## B3 AlP, (110) surface plane, t_film = 5.8 Å
HSE results
theoretical band gap: 1.05 eV
experiment: bulk AlP (F-43m): band gap = 2.45 eV (300 K)

## CuPt-ordered Al0.5Ga0.5As
GGA-PBEsol results
lattice constant a: 4.011 Å
lattice constant c: 19.65 Å
density: 4.486 g/cm³
mean distance to the nearest neighbour: 2.455 Å
mean distance from Al to its 4 nearest neighbours: 2.456 Å

## monoclinic CsBSe3 (space group P2_1/c), (001) surface plane, t_film = 6.1 Å
GGA-PBE results
mean distance to the nearest neighbour: 2.326 Å
distance between the film's outermost nuclei: 7.252 Å
shortest distance between two atoms: 1.903 Å

## Fe2O3 (space group R-3c), (0001) surface, 8.9 Å film
LDA results
work function: 4.13 eV
experiment: work function = 5.4 eV (α, single crystal, (0001) face, polished and annealed)

## orthorhombic NiSi (space group Pmmn), (010) surface plane, t_film = 9.8 Å
r²SCAN results
mean distance to the nearest neighbour: 2.305 Å
distance between the film's outermost nuclei: 8.152 Å
shortest distance between two atoms: 2.263 Å

## tetragonal PdPb2 (space group I4/mcm), (101) surface plane, t_film = 9.1 Å
r²SCAN results
remark: doubtful: it includes the strain energy of another functional's geometry
surface energy: 0.56 J/m²

## orthorhombic YSc3AlN5 (space group Imm2)
GGA-PBE results
remark: doubtful: the cell and its end members may not have kept one structure
energy of mixing from YSc4N5 and YAl4N5 in the Immm structure: 36.08 meV/atom

## orthorhombic Ag5AuInSn (space group I2_12_12_1)
LDA results
volume: 17.6 Å³ per atom

## monoclinic Au3In2Bi (space group C2/m), (010) surface plane, t_film = 10.8 Å
PBEsol+D3(BJ) results
remark: doubtful: it includes the strain energy of another functional's geometry
surface energy: 0.84 J/m²

## orthorhombic ordered PbS0.5Se0.5 (space group Pmmn), (100) surface plane, t_film = 6.5 Å
PET-OMat-S (machine-learned potential) results
surface energy: 0.53 J/m²

## monoclinic Ga3Al2P4As (space group Cm), (010) surface plane, t_film = 7.8 Å
r²SCAN results
electron affinity: 4.20 eV

## Ta2C, (10-10)-cut slab, approx. thickness 11 Å, W instead of the outermost Ta
GGA-PBEsol results
work function: 4.08 eV

## anatase HfO2, neutral native O interstitial, 30-atom simulation cell, Hf-rich chemical potentials
MACE-MPA-0 (machine-learned potential) results
formation energy: 6.66 eV

## rhombohedral LaAgF4 (space group R-3m), neutral Ag vacancy defect, 24 atoms/cell
GGA-PBEsol results
remark: doubtful
net spin moment of the cell: 1 μB
largest spin moment on one atom: 0.227 μB

## trigonal Pt2Al3 (space group P-3m1), (10-10) surface plane, t_film = 14.6 Å
r2SCAN+D3(BJ)-ATM results
surface energy: 2.27 J/m²

## trigonal CaAlAs (space group P3m1), (11-20) surface plane, t_film = 5.9 Å
GGA-PBEsol results
mean distance to the nearest neighbour: 2.636 Å
distance between the film's outermost nuclei: 4.245 Å
shortest distance between two atoms: 2.466 Å